{"formula": "rhombohedral Zr₅C₄N", "sg": "R3̄m", "xc": "DFT-r2SCAN", "shear modulus of elasticity [GPa]": 179, "elastic modulus (E) [GPa]": 428}